optB88-vdW//rev-vdW-DF2 run on B6C in No. 63 (remark: not checked against measurements) finished: formation free energy at 200 °C including harmonic vibrational contributions = -0.064 eV/atom, formation free energy at 300 °C including harmonic vibrational contributions = -0.064 eV/atom, formation free energy at 400 °C including harmonic vibrational contributions = -0.065 eV/atom
r²SCAN+rVV10//rev-vdW-DF2 run on B31 rhodium monosilicide (remark: not checked against measurements) finished: formation free energy at 200 °C including harmonic vibrational contributions = -0.849 eV/atom, formation free energy at 300 °C including harmonic vibrational contributions = -0.848 eV/atom, formation free energy at 400 °C including harmonic vibrational contributions = -0.848 eV/atom
RPBE//rev-vdW-DF2 run on Zr3P in No. 86 (remark: not checked against measurements) finished: harmonic Gibbs free energy of formation at 200 °C from solid Zr and black phosphorus = -0.842 eV/atom, harmonic Gibbs free energy of formation at 300 °C from solid Zr and black phosphorus = -0.837 eV/atom, harmonic Gibbs free energy of formation at 400 °C from solid Zr and black phosphorus = -0.832 eV/atom
RPBE//rev-vdW-DF2 run on NiAs-type vanadium monophosphide in No. 194 (remark: not checked against measurements) finished: harmonic Gibbs free energy of formation at 200 °C from solid V and black phosphorus = -0.774 eV/atom, harmonic Gibbs free energy of formation at 300 °C from solid V and black phosphorus = -0.765 eV/atom, harmonic Gibbs free energy of formation at 400 °C from solid V and black phosphorus = -0.757 eV/atom
r²SCAN+rVV10//rev-vdW-DF2 run on tungsten hemicarbide in No. 60 (remark: not checked against measurements) finished: formation free energy at 200 °C including harmonic vibrational contributions = -0.044 eV/atom, formation free energy at 300 °C including harmonic vibrational contributions = -0.046 eV/atom, formation free energy at 400 °C including harmonic vibrational contributions = -0.049 eV/atom
r²SCAN+rVV10//rev-vdW-DF2 run on copper dibromide in No. 12 (remark: not checked against measurements; has imaginary modes; open d shells are described poorly without a U) finished: harmonic-phonon reaction free energy for formation from solid Cu and Br2 gas (200 °C, 1 bar) = -0.394 eV/atom, harmonic-phonon reaction free energy for formation from solid Cu and Br2 gas (300 °C, 1 bar) = -0.351 eV/atom, harmonic-phonon reaction free energy for formation from solid Cu and Br2 gas (400 °C, 1 bar) = -0.308 eV/atom
optB88-vdW//rev-vdW-DF2 run on Zr3Al2 in No. 136 (remark: not checked against measurements) finished: formation free energy at 200 °C including harmonic vibrational contributions = -0.385 eV/atom, formation free energy at 300 °C including harmonic vibrational contributions = -0.382 eV/atom, formation free energy at 400 °C including harmonic vibrational contributions = -0.379 eV/atom
optB88-vdW//rev-vdW-DF2 run on rhodium triiodide in No. 12 (remark: not checked against measurements) finished: harmonic-phonon reaction free energy for formation from solid Rh and I2 gas (200 °C, 1 bar) = -0.306 eV/atom, harmonic-phonon reaction free energy for formation from solid Rh and I2 gas (300 °C, 1 bar) = -0.244 eV/atom, harmonic-phonon reaction free energy for formation from solid Rh and I2 gas (400 °C, 1 bar) = -0.183 eV/atom